{"compound": "Ce3NiSiS7", "space_group": "P63", "method": "r²SCAN", "plasma frequency [eV]": 0.74, "rms Fermi velocity [×10⁵ m/s]": 0.98, "resistivity times mean free path [×10⁻¹⁶ Ω m²]": 125, "lowest plasma frequency [eV]": 0.20, "highest plasma frequency [eV]": 1.25, "resistivity times mean free path along best axis [×10⁻¹⁶ Ω m²]": 48.4}